Relaxed structures from a DFT study of CoCp(CO)2 adsorbed on Ru(0001), with a full layer of H in fcc hollows

They can include metastable forms and reference structures, such as a clean host or a free molecule. Learned potentials proposed many of the starting structures, and made any amorphous part.

A slab (C7CoH21O2Ru64), relaxed in r2SCAN+rVV10 with the first 32 atoms held:
95
Lattice="10.788 0 0 -5.394 9.3427 0 0 0 28" pbc="T T F"
Ru 0 1.557 5
Ru 2.697 1.557 5
Ru 5.394 1.557 5
Ru 8.091 1.557 5
Ru -1.349 3.893 5
Ru 1.349 3.893 5
Ru 4.045 3.893 5
Ru 6.743 3.893 5
Ru -2.697 6.229 5
Ru 0 6.229 5
Ru 2.697 6.229 5
Ru 5.394 6.229 5
Ru -4.045 8.564 5
Ru -1.349 8.564 5
Ru 1.349 8.564 5
Ru 4.045 8.564 5
Ru 1.349 0.779 7.126
Ru 4.045 0.779 7.126
Ru 6.743 0.779 7.126
Ru 9.44 0.779 7.126
Ru 0 3.114 7.126
Ru 2.697 3.114 7.126
Ru 5.394 3.114 7.126
Ru 8.091 3.114 7.126
Ru -1.349 5.45 7.126
Ru 1.349 5.45 7.126
Ru 4.045 5.45 7.126
Ru 6.743 5.45 7.126
Ru -2.697 7.786 7.126
Ru 0 7.786 7.126
Ru 2.697 7.786 7.126
Ru 5.394 7.786 7.126
Ru 0.006 1.555 9.231
Ru 2.701 1.555 9.234
Ru 5.399 1.555 9.233
Ru 8.096 1.554 9.232
Ru -1.344 3.89 9.231
Ru 1.354 3.89 9.234
Ru 4.049 3.889 9.236
Ru 6.747 3.891 9.232
Ru -2.692 6.226 9.231
Ru 0.004 6.226 9.233
Ru 2.702 6.226 9.233
Ru 5.399 6.226 9.231
Ru -4.04 8.561 9.231
Ru -1.344 8.561 9.229
Ru 1.353 8.562 9.233
Ru 4.051 8.561 9.231
Ru 1.354 0.776 11.333
Ru 4.056 0.774 11.336
Ru 6.749 0.776 11.338
Ru 9.446 0.772 11.336
Ru 0.008 3.111 11.338
Ru 2.704 3.111 11.345
Ru 5.401 3.11 11.336
Ru 8.096 3.112 11.337
Ru -1.341 5.446 11.338
Ru 1.357 5.446 11.333
Ru 4.052 5.446 11.339
Ru 6.749 5.445 11.337
Ru -2.689 7.779 11.336
Ru 0.007 7.782 11.337
Ru 2.704 7.781 11.337
Ru 5.401 7.781 11.337
H -1.344 2.33 12.365
H 1.347 2.326 12.371
H 4.056 2.315 12.365
H 6.758 2.329 12.374
H -2.689 4.664 12.375
H 0.003 4.661 12.37
H 2.719 4.674 12.371
H 5.401 4.672 12.37
H -4.034 7.004 12.375
H -1.339 6.999 12.375
H 1.357 7.013 12.367
H 4.054 6.999 12.376
H -5.387 9.337 12.372
H -2.678 9.335 12.36
H 0.01 9.34 12.376
H 2.709 9.338 12.374
H 1.709 0.326 14.384
H -0.461 1.901 14.55
O 1.311 5.635 14.904
O 4.797 3.323 14.976
C 1.593 4.544 15.136
C 1.422 0.936 15.227
C 3.676 3.161 15.176
C 0.287 1.759 15.315
Co 2.011 2.926 15.538
C 2.166 1.09 16.446
C 0.316 2.415 16.597
H 3.104 0.606 16.668
H -0.414 3.128 16.947
C 1.456 1.971 17.31
H 1.756 2.278 18.299
